Q: What does DFT (PBE) give for RuIrCo2 (space group C2/m) (-1.6% uniaxial strain along [010])?
A: The average volume per atom is 12.5 A^3/atom.

Task: estimate the DFT (PBEsol) result for CoPdGe2 (space group Pmn21) (-1.5% uniaxial strain along [100]).
Answer: computed E<sub>gap</sub> 0.00 eV

Task: estimate the PET-MAD-S 1.6 (machine-learned potential) result for N2 Sr2 Zn1 (space group I4/mmm, No. 139).
Answer: lowest zone-center optical phonon frequency (negative if imaginary) 119.7 cm-1

Q: What does DFT (PBE) give for cubic TaC (-2.4% (001) biaxial strain, out-of-plane dimension fixed)?
A: The mean nearest-neighbour distance is 2.186 angstrom, the min. C–1NN distance is 2.186 angstrom and the distance from C to its farthest first-shell neighbor is 2.239 angstrom.

Q: What does rSCAN give for a 2D slab of Nb1 Te2 (ε<sub>biax</sub> = -1.2% in plane)?
A: The vacuum work function is 5.17 eV.

Q: What does DFT (PBEsol) give for stannite Cu2CdSiTe4 (space group I-42m) (+2.4% uniaxial strain along [110]) (remark: doubtful)?
A: The σ (uniaxial, tension positive) is 1.389 GPa.

Task: estimate the MACE-MPA-0 (machine-learned potential) result for Co1 Rh1 (space group P3m1, No. 156) (P3m1 ordered phase, 12% dissimilar pairs).
Answer: energy relative to the P63/mmc ordering 11.52 meV per atom

Task: estimate the DFT (PBEsol) result for Al2 Fe1 Mn1 (space group P4/mmm, No. 123).
Answer: lattice parameter a 2.860 angstrom, c-axis lattice parameter 5.931 angstrom, mass per unit volume 5.640 g/cm3, mean nearest-neighbour distance 2.478 angstrom, min. Mn–1NN distance 2.571 angstrom and distance from Mn to its farthest first-shell neighbor 2.965 angstrom

Task: estimate the DFT (LDA) result for ordered W<sub>0.5</sub>Mo<sub>0.5</sub> (space group Cmmm, No. 65) ((100) biaxial strain, ε = +1.6%).
Answer: average volume per atom 15.5 A^3/atom

Task: estimate the PW91 result for Li2TaNbS6 (space group R3).
Answer: average electron effective mass 0.57 m0

Q: What does PBE+D3(BJ) give for I1 P1 Sb2 (space group P3m1, No. 156) (4.5 GPa)?
A: The density of states N(E) averaged over approximately E<sub>F</sub> ± 0.4 eV is 0.392 states/eV per atom.

Q: What does DFT (PBE) give for YIn3N4 (space group Cmmm)?
A: The lowest zone-center optical phonon frequency (negative if imaginary) is 103.3 cm-1.

Task: estimate the WC result for In1 Te1 (space group Fm-3m, No. 225) (0.5 GPa).
Answer: density of states N(E) averaged over approximately E<sub>F</sub> ± 0.2 eV 0.480 states/eV per atom and ⟨v<sub>F</sub>⟩ 9.761 10⁵ m/s

Task: estimate the PET-OMat-S (machine-learned potential) result for Ag1 Al1 Cu1 (space group P3m1, No. 156).
Answer: E<sub>form</sub> -0.02 eV/atom

Experiment gives As1 Ga1 (F-43m) a band gap of 1.43 eV (sphalerite, at Γ).
Q: What does GW (G0W0 from PBE) give for As1 Ga1?
A: The computed minimum vertical band gap is 1.352 eV.

Q: What does DFT (PBEsol) give for O7 Pb3 Ru2 (space group I4/mmm, No. 139) (remark: doubtful)?
A: The max. atomic spin moment m<sub>s</sub> is 0.545 μ_B.